First-principles data

compound & case & method & remark & E_int at R = 0.3 Å [eV] & E_int at R = 0.35 Å [eV] & E_int at R = 0.4 Å [eV] & E_int at R = 0.45 Å [eV] & E_int at R = 0.5 Å [eV] & E_int at R = 0.6 Å [eV] \\
\hline
isolated system of one neutral krypton atom and one neutral indium atom & lowest electronic state found, relative to the separated-atom limit & scalar-relativistic ωB97M-V & not checked against measurements & 10506.0 & 7147.4 & 5053.5 & 3559.6 & 2577.9 & 1467.2 \\